Calculations on tetragonal MgZnSe2 (P-4m2) with r2SCAN yield a theoretical band gap Eg of 2.44 eV.

Calculations on orthorhombic SiSn (Imm2) (uniaxially strained by -3% along [001]) with PBEsol+D3(BJ) yield a theoretical band gap Eg of 0.00 eV.

Calculations on Tl2ZrF6 (P-3m1) (+3% biaxial strain in the (0001) plane) with vdW-DF2 yield a theoretical band gap Eg of 5.12 eV.

With HSE06, we obtain for monoclinic In5AlNP5 (Cm) a theoretical band gap Eg of 0.25 eV.

With HSE06, we obtain for monoclinic CdAlSiN3 (P2_1) (under biaxial strain of -3% in the (100) plane) a theoretical band gap Eg of 3.35 eV.

Calculations on trigonal Zn2SSe (P3m1) with r2SCAN yield a theoretical band gap Eg of 2.09 eV.

With OFR2, we obtain for tetragonal TaAgGa2 (P4/mmm) a theoretical band gap Eg of 0.00 eV.

With OFR2, we obtain for trigonal SrMgPd2Zn2 (P-3m1) a theoretical band gap Eg of 0.00 eV.

With HSE06, we obtain for rhombohedral Ga7NAs6 (R3m) (constrained to the Ga7NP6 lattice) a theoretical band gap Eg of 0.00 eV.

With PBEsol+DMFT, we obtain for Co3N (P6322) (-0.75% biaxial strain in the (11-20) plane) a theoretical band gap Eg of 0.00 eV.

With HSE06, we obtain for MgPd3Ag2 (P-3m1) a theoretical band gap Eg of 0.00 eV.

With TASK, we obtain for Mg2HgO3 (P4/nmm) a theoretical band gap Eg of 0.00 eV.

Calculations on tetragonal Sc3MoRu4 (P4/mmm) with LAK yield a theoretical band gap Eg of 0.00 eV.

Calculations on rutile TiO2 (P42/mnm) with HSE06 yield a theoretical band gap Eg of 3.38 eV. In experiments on it, the band gap is 3.1 eV (rutile).

Calculations on tetragonal SrFe2C2 (I4/mmm) with HSE06 yield a theoretical band gap Eg of 0.00 eV.

With PBEsol, we obtain for tetragonal Mg2NF (I4_1/amd) (under biaxial strain of -1% in the (110) plane) a theoretical band gap Eg of 2.25 eV.

With WC, we obtain for Pt4GaSi (P4/mmm) a theoretical band gap Eg of 0.00 eV.

With HSE06+D3, we obtain for hexagonal TeAsCl (P6_3mc) a theoretical band gap Eg of 1.81 eV.

With AM05, we obtain for monoclinic HfVSi2O7 (C2) a theoretical band gap Eg of 0.91 eV.

Calculations on orthorhombic NbPd (Pmma) (constrained to the VPd lattice) with LDA yield a theoretical band gap Eg of 0.00 eV.

With MS-B86bl, we obtain for tetragonal SrCd2Sn2 (I4/mmm) a theoretical band gap Eg of 0.00 eV.

With sX-LDA, we obtain for monoclinic ScAlBi2O6 (Cm) a theoretical band gap Eg of 3.08 eV.

Calculations on orthorhombic ScGaAl2N4 (Pmm2) (under biaxial strain of +2% in the (001) plane) with PBEsol yield a theoretical band gap Eg of 2.59 eV.

With HISS, we obtain for Ga2Se2Te (Immm) (on the lattice of Sc2Se2Te) a theoretical band gap Eg of 0.00 eV.

Calculations on tetragonal SrCu2O2 (I4_1/amd) (uniaxially strained by -1% along [001]) with HSE06 yield a theoretical band gap Eg of 3.22 eV. In experiments on SrCu2O2 (I41/amd), the band gap is 3.2 eV (p-type).

Calculations on trigonal ZrSn2S2Se4 (P3m1) (uniaxially strained by -1.2% along [0001]) with HSEsol yield a theoretical band gap Eg of 1.17 eV.

Calculations on NaAgTe (Cmme) with HSE06 yield a theoretical band gap Eg of 2.53 eV.

Calculations on orthorhombic LiGaSeS (I2_12_12_1) with B3LYP yield a theoretical band gap Eg of 3.97 eV.

Calculations on rhombohedral Ba2CuO2Br (R-3m) with HSE06 yield a theoretical band gap Eg of 3.88 eV.

With HSE06, we obtain for monoclinic AuInSe2 (C2) a theoretical band gap Eg of 1.66 eV.

Calculations on HfRuRhGa (F-43m) (+4.5% biaxial strain in the (001) plane) with N12 yield a theoretical band gap Eg of 0.00 eV.

With HSE06, we obtain for γ-magnesium orthogermanate (+2% biaxial strain in (001), no Poisson relaxation) a theoretical band gap Eg of 4.91 eV. In experiments on Mg2GeO4 (spinel, Fd-3m), the optical gap is 5.1 eV (film, spectroscopic ellipsometry).